Calculated properties

freestanding Hf0.5Zr0.5O2 membrane with (100) faces and 8 cation layers, derived from the polar oIII polymorph (Pca2_1), spontaneous polarization along c, Hf/Zr/Hf/Zr plane sequence, top and bottom surfaces each with 2 H2O added per 26 Å² by r²SCAN+rVV10 (remark: not checked against measurements) -> Δd_7,8/d_bulk (cation layers counted from the positive-polarization face) 0.9 %
freestanding HfO2 membrane with (011) faces and 8 cation layers, derived from the polar oIII polymorph (Pca2_1), polar axis: c, adsorbed NH3: 1 per face, cell area: 37 Å² by r²SCAN+rVV10 (remark: not checked against measurements; it may have no barrier to the lower form; only metastable) -> Δd_7,8/d_bulk (cation layers counted from the positive-polarization face) -11.1 %
freestanding ZrO2 membrane with (001) faces and 8 cation layers, derived from the polar oIII polymorph (Pca2_1), P_s along c, 1 × (OH⁻ on the + face, H⁺ on the − face) adsorbed per cell of area 27 Å² by r²SCAN+rVV10 (remark: not checked against measurements) -> Δd_7,8/d_bulk (cation layers counted from the positive-polarization face) -1.3 %